{"formula": "FeBr2", "sg": "P-3m1", "xc": "DFT-HSE06", "computed band gap [eV]": 3.53}
{"formula": "CdP4", "sg": "P2_1/c", "xc": "MS2", "computed band gap [eV]": 0.63, "expt.": "band gap = 1.15 eV (monoclinic, polycrystal, thermal gap from electrical measurements, resistivity and Hall constant)"}